Simulation summary

| formula | symmetry | theory | result |
|---|---|---|---|
| KAlMo2O8 | P-3m1 | r2SCAN | G 31 GPa; Young's modulus (Y) 75 GPa |
| orthorhombic BaLu2O4 | Cmcm | HSE06 | highest principal lattice thermal conductivity at 300 K from the Peierls–Boltzmann equation with the HSE06 hybrid functional 9.27 W/(m K) |